DFT results

- ordered W0.5Mo0.5O2, two-dimensional structure: HSE06 hybrid DFT electron affinity 5.53 eV
- InS, sheet: DFT (PBE) computed smallest direct gap 1.772 eV
- ordered In0.5Ga0.5As0.5Sb0.5 (R3m), +2% uniaxial strain along [0001]: DFT (PBEsol) lattice constant a 4.285 Å, lattice constant c 21.78 Å, density 5.483 g/cm³, mean distance to the nearest neighbour 2.621 Å, shortest distance from In to its first shell of neighbours 2.652 Å, longest distance from In to its first shell of neighbours 2.751 Å
- AlBNP (P-6m2): PBE+D3(BJ) energy of formation -0.43 eV/atom
- TiCo2Hg (Fm-3m), on the lattice of TiCo2Sn: r2SCAN meta-GGA (remark: doubtful) bulk modulus 153 GPa
- Li4Cr5O12 (P-3): r2SCAN meta-GGA net moment 0.48 μB/atom
- TaNbS5 (Pm): r2SCAN meta-GGA mean distance from the S site to its first shell of neighbours 2.410 Å
- CdMn3Se4 (P3m1), +2.4% biaxial strain in the (0001) plane: MACE-MPA-0 (machine-learned potential) energy relative to the unstrained cell 6.751 meV/atom, mean in-plane stress, positive in tension 1.615 GPa
- Pd2NCl (P-4m2): DFT-LDA bulk modulus 136 GPa
- ordered Ge0.4Si0.6 (Cm), at 2 GPa: GFN1-xTB (tight binding) (remark: doubtful) mean electron mass 0.32 m_e
- IrRhPt6 (P-6m2), -3.6% biaxial strain in the (0001) plane: DFT (PBEsol) volume 14.2 Å³/atom
- VMo4Si10 (I4/mmm): PET-OMAD-S (machine-learned potential) volume 13.1 Å³/atom
- CoFe2 (Fmmm), -2% biaxial strain in the (001) plane: r2SCAN meta-GGA density of states within about 0.2 eV of the Fermi level 0.418 states/eV per atom, mean Fermi velocity 5.494 10⁵ m/s, spin polarisation near the Fermi level -38.99 %, largest spin moment on one atom 2.705 μB
- InGaO3 (R-3), -1.5% uniaxial strain along [11-20]: PET-OMat-S (machine-learned potential) energy relative to the unstrained cell 1.637 meV/atom, uniaxial stress, positive in tension -2.981 GPa
- ordered HfS1.75Se0.25 (R3m): DFT (PBEsol) computed smallest direct gap 0.302 eV
- Pd3Fe (R-3m), on the lattice of Ni3Fe: optB86b-vdW density of states within about 0.2 eV of the Fermi level 1.037 states/eV per atom, mean Fermi velocity 4.120 10⁵ m/s, spin polarisation near the Fermi level 17.83 %, largest spin moment on one atom 2.258 μB; vs observed: unstrained Pd3Fe (Pm-3m): ordered moment 3 μB (for Fe, atomically ordered, neutron diffraction)
- gallium antimonide, -4.5% biaxial strain in the (111) plane: RPBE energy relative to the unstrained cell 44.18 meV/atom, mean in-plane stress, positive in tension -5.370 GPa
- ordered HfS0.5Se0.75Te0.75 (P3m1), -2% uniaxial strain along [1-100]: DFT-LDA density of states within about 0.4 eV of the Fermi level 0.226 states/eV per atom
- Bi2Te2Se (R-3m), -3% biaxial strain in the (0001) plane: PBE+D3(BJ) lattice constant a 4.169 Å, lattice constant c 30.74 Å, density 8.097 g/cm³, mean distance to the nearest neighbour 3.034 Å, shortest distance from Se to its first shell of neighbours 3.060 Å, longest distance from Se to its first shell of neighbours 3.060 Å; vs observed: unstrained Bi2Te2Se (kawazulite, R-3m): density 8.08 g/cm³ (calculated from X-ray cell); unstrained Bi2Te2Se (tetradymite type, R-3m): a = 4.298 Å
- ordered Cd0.1Zn0.9 (Amm2): SCAN density of states within about 0.2 eV of the Fermi level 0.219 states/eV per atom
- Ag3BrI2 (P-3m1): DFT (PBE) bulk modulus 36 GPa
- ordered Sn0.75Si0.25Te2 (P-3m1): PBE+D3(BJ) density 6.716 g/cm³, mean distance to the nearest neighbour 2.965 Å, lattice constant a 4.191 Å, lattice constant c 22.84 Å, mean distance from the Te site to its 3 nearest neighbours 2.969 Å
- HfSnO4 (P2/c): DFT (PBE) computed smallest direct gap 3.265 eV
- SrPbPBr (Pmm2): LAK volume 42.7 Å³/atom